Within PET-OMAD-S (machine-learned potential), AgAuZnGeTe4 (space group I-4) is found to have a bulk elastic modulus of 50 GPa.

Mo₁₃Nb₃ (space group No. 38) was studied in PET-MAD-S 1.6 (machine-learned potential), where its bulk elastic modulus equals 165 GPa.

Within DFT-LDA, ordered Hg₀.₅Zn₀.₅S₀.₅Se₀.₅ (space group No. 160) is found to have a bulk elastic modulus of 66 GPa.

Fe3Co6Ni2Pd4 (space group P1) was studied in EAM (force field), where its bulk elastic modulus equals 160 GPa.

Within DFT (PBEsol), AuCd-type PtNb is found to have a bulk elastic modulus of 256 GPa.

CaRbClBr₂ (space group No. 63) (cell parameters taken from KCaClBr₂) was studied in DFT (PBEsol), where its bulk elastic modulus equals 29 GPa.

Within PET-OMat-S (machine-learned potential), MgScSi6 (space group P4/mmm) is found to have a bulk elastic modulus of 77 GPa.

Within PET-MAD-S 1.6 (machine-learned potential), Ba2Rh2Zn (space group Immm) is found to have a bulk elastic modulus of 55 GPa.

CoVGe (space group No. 129) was studied in DFT (PBEsol), where its bulk elastic modulus equals 169 GPa.

Within r2SCAN meta-GGA, SnCr₃ (space group No. 223) is found to have a bulk elastic modulus of 215 GPa.

Within r2SCAN meta-GGA, CsPH (space group No. 1) is found to have a bulk elastic modulus of 10 GPa.

Within MACE-MPA-0 (machine-learned potential), FeCo2Al (space group P4/mmm) is found to have a bulk elastic modulus of 190 GPa.

Within MACE-MPA-0 (machine-learned potential), W2Ta2C3 (space group C2/m) is found to have a bulk elastic modulus of 297 GPa.

Within PET-OMat-S+D3(BJ) (machine-learned potential), HgCu₂SiS₂Se₂ (space group No. 42) is found to have a bulk elastic modulus of 73 GPa.

CaAg2 (space group P6/mmm) was studied in PET-OMat-S (machine-learned potential), where its bulk elastic modulus equals 40 GPa.

ordered Cd₀.₂₅Zn₀.₇₅S₀.₆₂₅Te₀.₃₇₅ (space group No. 156) was studied in PET-MAD-S 1.6 (machine-learned potential), where its bulk elastic modulus equals 57 GPa.